Computed values

Q: What does LAK with a full core hole on r²SCAN geometries give for an O atom (neighbours Zn at 1.97 Å (which has 4 O), In at 2.03 Å (4 O), In at 2.15 Å (6 O)) in low-density a-InGaZnO4 (ρ = 4.75 g/cm³) (defect-free, melt-quenched sample 3, broadened by 1 eV, energy scale aligned to the experimental peak of ZnO) (remark: such values missed their lab check; a learned potential made the glass)?
A: The O K-edge onset energy (σ = 0.25 Mb) is 530.59 eV, the normalized first moment of the O K-edge XAS spectrum over 528–548 eV is 537.95 eV, the energy of the 1st of 3 peaks in the oxygen K-edge X-ray absorption spectrum is 532.9 eV, the O K-edge absorption peak energy (2nd of 3 peaks) is 534.7 eV and the O K-edge XANES peak position (peak 3 of 3) is 542.7 eV.